DFT results

Formula  Symmetry  Case  Method  Remark  Result
ilmenite-type cobalt(II) titanate  -  Sn_Ti, 1/8 substitution  r²SCAN  -  total magnetization of the cell 24 μB; maximum site-projected spin moment 2.545 μB
Mg2ZnO3  P-3m1  neutral Mg vacancy (site 1 of 2), 48-atom cell  DFT-LDA  doubtful: the moment doesn't fit the electron count, so bands are partly filled on this k-mesh  total magnetization of the cell 0.536 μB; maximum site-projected spin moment 0.134 μB
Y₂Sc₃AlN₆  No. 156  neutral V_Y (site 2 of 2), periodic cell with 36 atoms  DFT-LDA  doubtful: the moment doesn't fit the electron count, so bands are partly filled on this k-mesh  total magnetization of the cell 1.721 μB; maximum site-projected spin moment 0.188 μB
Li₈BC₇  No. 12  two solute atoms far from each other  GGA-PBEsol  -  total magnetization of the cell 2 μB; maximum site-projected spin moment 0.135 μB; pair interaction energy (negative = attractive) -0.021 eV
Co₂Sb  No. 129  neutral V_Sb, periodic cell with 24 atoms  GGA-PBEsol  doubtful  total magnetization of the cell 17.6 μB
Cd₈Zn₃HgS₂Se₁₀  No. 1  Bi_Se (site 4 of 10), 1/10 substitution  RPBE  doubtful  total magnetization of the cell 0.141 μB; maximum site-projected spin moment 0.067 μB
Hf₂SnSe₆  No. 164  N_Se (site 1 of 3), 1/24 substitution  r2SCAN+D3(BJ)  doubtful  total magnetization of the cell 0.335 μB; maximum site-projected spin moment 0.062 μB
In₂GaSbAs₂  No. 156  neutral V_Ga (next to 1 As and 3 Sb), periodic cell with 48 atoms  HSE  doubtful  total magnetization of the cell 0.500 μB; maximum site-projected spin moment 0.026 μB
Se (selenium)  No. 152  Cl_Se, (0001)-oriented, in-plane biaxial strain of -0.8%, 1 of 27 sites doped  r²SCAN  doubtful  total magnetization of the cell 0.193 μB; maximum site-projected spin moment 0.038 μB
Mg₂Zn₃O₅  No. 160  N_O (site 4 of 5), 1/15 substitution  PW91  doubtful: the moment doesn't fit the electron count, so bands are partly filled on this k-mesh  total magnetization of the cell 0.781 μB; maximum site-projected spin moment 0.375 μB
KNa3I4  Pm-3m  Te substituting for I (next to 6 Na), 1 in 16  HSE06+D3(BJ)  -  total magnetization of the cell 1 μB; maximum site-projected spin moment 0.449 μB
half-Heusler ScPtSb  -  Au_Pt, 1/8 substitution  r²SCAN  doubtful  total magnetization of the cell 0.249 μB; maximum site-projected spin moment 0.012 μB
Ge3N4  I-43d  neutral N interstitial, 28-atom cell  rSCAN  -  total magnetization of the cell 1 μB; maximum site-projected spin moment 0.345 μB
Cs₂PdCl₄ (cesium tetrachloropalladate(II))  No. 123  neutral V_Pd, periodic cell with 28 atoms  GGA-PBEsol  doubtful: the moment doesn't fit the electron count, so bands are partly filled on this k-mesh  total magnetization of the cell 1.018 μB; maximum site-projected spin moment 0.195 μB
SrF₂ (strontium fluoride)  No. 139  La_Sr, (001)-oriented, in-plane biaxial strain of -2.25%, 1 of 8 sites doped  r²SCAN  -  total magnetization of the cell 0.969 μB; maximum site-projected spin moment 0.294 μB
Cd6SSe5  Cm  neutral Cd vacancy (site 4 of 6), 24-atom cell  r²SCAN  doubtful: the moment doesn't fit the electron count, so bands are partly filled on this k-mesh  total magnetization of the cell 1.489 μB; maximum site-projected spin moment 0.242 μB